Computed values

Formula  Symmetry  System  Functional  Remark  Result
homogeneous gas-phase protolytic reaction between SiF₄ and HN(CH₃)₂ producing SiF₃N(CH₃)₂ and HF  -  -  PBE0-D3(BJ)//ωB97X-D3(BJ)  the same calculation in ωB97M-V missed its lab check on activation energies  activation enthalpy at 298 K relative to the separated reactants on the singlet surface 75.3 kJ/mol
amorphous In-Ga-Zn oxide (In:Ga:Zn = 1:4:1)  -  Ga atom (bonded to 4 O; 3.18 Å from the defect) at an O vacancy holding two H (charge 0; as two H on metals; the missing O was bonded to 3 Ga; nearest metals Ga at 2.1 Å, Ga at 2.3 Å, Ga at 2.9 Å, Zn at 3.0 Å and Ga at 3.2 Å)  r2SCAN meta-GGA  such values missed their lab check; a learned potential made the glass; includes a lasting rearrangement of the glass  ⁷¹Ga quadrupolar coupling constant C_Q 32.2 MHz; electric-field-gradient (EFG) asymmetry η 0.79
4H-SiC  P63mc  Cl on C's site next to Sc on Si's site, in its lowest form at each charge  HSE06 hybrid DFT  not checked against measurements  change in charged-state formation energy at EF = VBM, q = +1, hydrostatic ΔV/V = -1.5% 430 meV; change in charged-state formation energy at EF = VBM, q = +1, hydrostatic ΔV/V = +1.5% -423 meV; formation energy at -2% (001) biaxial strain relative to the unstrained crystal, charge state +1, Fermi level at the valence band maximum 1439 meV; formation energy at +2% (001) biaxial strain relative to the unstrained crystal, charge state +1, Fermi level at the valence band maximum -1267 meV; ΔE_form (-1% strain, uniaxial stress ∥ [100], q = +1, EF at VBM, most stable orientation) 319 meV; ΔE_form (+1% strain, uniaxial stress ∥ [100], q = +1, EF at VBM, most stable orientation) -247 meV
ordered Hf₀.₅Zr₀.₅O₂  Pc, No. 7  Hᵢ-Sc_Hf complex, an ordered alloy, in its lowest form at each charge  HSE06 hybrid DFT  not checked against measurements  lowest principal value of the elastic dipole tensor for q = -2, EF = E_VBM (positive = expansive) -2.4 eV; P2 (principal elastic dipole components ordered P1 ≤ P2 ≤ P3, positive = expansive), q = -2, EF = E_VBM 7.8 eV; highest elastic dipole principal value for the defect with charge -2, Fermi level at the top of the valence band (expansion positive) 12.1 eV
the reaction Ta(CO)2* → Ta(CO)* + CO* on N-terminated ε-TaN(10-11)  -  -  harmonic transition-state theory on RPBE//rev-vdW-DF2  -  log10 of the forward rate constant in s⁻¹ at 200 °C 2.9; log10 of the forward rate constant in s⁻¹ at 300 °C 4.7; log10 of the forward rate constant in s⁻¹ at 400 °C 6.0
O-site vacancy in amorphous quaternary In–Ga–Zn–O, In:Ga:Zn = 4:1:1  -  -  HISS  a learned potential made the glass; not checked against measurements; some of its traps are shallow in r2SCAN, and may ionise in a larger cell; leaves out sites that trap nothing; at some sites another trap is over 1 eV lower  std. dev. of ε(+2/0) across sites, each charge state taken after any hop to lower energy 0.30 eV
amorphous Ga-Zn-O with Ga:Zn = 1:2  -  random atom, defect-free  LAK ΔSCF on r2SCAN geometries  not checked against measurements; a learned potential made the glass  O 1s BE shift vs. the defect-free film's O mean (average of the 6 sites with 4 Zn as bonded neighbors) -0.12 eV; Zn 2p ⟨ΔEb⟩ over 14 sites (zero at the mean Zn binding energy of the film without defects) 0.11 eV; Zn 2p chemical shift with respect to the average Zn 2p binding energy in the defect-free film, lowest of 14 sites -0.58 eV; ΔBE(Zn 2p) relative to the Zn mean in the defect-free film (max of 14 sites) 0.58 eV; intersite spread in the chemical shift of the Zn 2p photoelectron binding energy (1σ, 14 sites) 0.28 eV; Zn 2p BE shift vs. the defect-free film's Zn mean (average of the 9 sites with 4 O as bonded neighbors) 0.08 eV
gas-phase protolysis Ta((CH3)3CN)(N(CH3)2)3 + HI → Ta((CH3)3CN)(N(CH3)2)2I + HN(CH3)2  -  -  ωB97X-D3(BJ)  -  d(Ta–I) of the new bond in the first product 2.68 Å; Ta–I Mayer bond order in the first product (new bond) 1.00; q_Ta (Hirshfeld, product 1) 0.58 e; length of the newly formed H–N bond in the second product 1.01 Å; Mayer bond order between the newly bonded H and N atoms in the second product 0.98